Computed values

Sc2Ni2Bi [P4/mbm, No. 127] by r2SCAN => reflectance at 450 nm 52 %, reflectance at 550 nm 54 %, reflectance at 633 nm 58 %, reflectance at 650 nm 59 %
La6P3TeSe2 [C2/m, No. 12] by r²SCAN+rVV10 => width of the hyperbolic region 0.00 eV, mean imaginary part of the interband dielectric function from 800 to 2500 nm 4.4
KAg2(SeO3)2 [P-1, No. 2] by r2SCAN => formation energy relative to the convex hull 64 meV atom⁻¹, cohesive energy 3.44 eV/atom, ρ 4.82 g/cm^3
Sc2Ru2In [Immm, No. 71] by r2SCAN => average net Bader charge per Sc atom 1.52 e, average net Bader charge per Ru atom -1.44 e, average net Bader charge per In atom -0.16 e